Calculated properties

BaCa2Bi2 (space group Pnma) by r²SCAN+rVV10 => density 5.99 g/cm³, energy above competing phases 75 meV/atom, cohesive energy 3.41 eV/atom
Na8Ga26N25 (space group P3m1) by DFT-r2SCAN => density 4.77 g/cm³, energy above competing phases 45 meV/atom, cohesive energy 3.94 eV/atom